## CoFe4GaO8 [R3m]
r2SCAN+U results
enthalpy of formation: -1.68 eV atom⁻¹

## Dy2ScS3 [I4/mmm]
r²SCAN results
enthalpy of formation: -2.19 eV atom⁻¹

## TiNiSi-type LaPtSn [Pnma]
PBE results
enthalpy of formation: -1.04 eV atom⁻¹

## IrOs3MnTi3 [R-3m]
r²SCAN results
enthalpy of formation: -0.68 eV atom⁻¹